{"compound": "NaCu3ZrTeSeS2", "space_group": "Cm", "method": "PBEsol", "harmonic mean of the directional hole effective masses [m0]": 0.616, "Hill shear modulus [GPa]": 22.57, "Young's modulus (Voigt–Reuss–Hill average) [GPa]": 57.96, "ω_max(Γ) of the simulation cell [cm-1]": 420.1, "Poisson's ratio from the Hill-averaged bulk and shear moduli": 0.284, "aggregate compressional wave velocity V_P [km s⁻¹]": 3.898}
{"compound": "ZrNiGa", "space_group": "P-62m", "method": "vdW-DF2", "calculated bandgap [eV]": 0.0}